We ran GGA-PBEsol on Fr2AgBiCl6 (Fm-3m) and found that its ε(0) is 12.0.
When Ag3TaSSe3 (R3m) (-2.25% biaxial strain in the (0001) plane) is calculated with r²SCAN, the ε(0) is 5.4.
We ran r²SCAN+D3(BJ) on Na2SiSO6 (R3) and found that its ε(0) is 7.4.
When Li2AgBiBr6 (R3) (ε_biax = +2% in the (0001) plane) is calculated with GGA-PBEsol, the ε(0) is 15.0.
When Al2Te3Se2 (Cm) is calculated with GGA-PBEsol, the ε(0) is 22.6.
When ordered In0.4Ga0.4Al0.2As0.6P0.4 (Cm) is calculated with r²SCAN (remark: doubtful), the ε(0) is 12.7.
When AcAgOS (P4/nmm) is calculated with GGA-PBEsol (remark: doubtful), the ε(0) is 22.3.
When SnNb2O6 (C2/c) is calculated with GGA-PBEsol, the ε(0) is 74.5.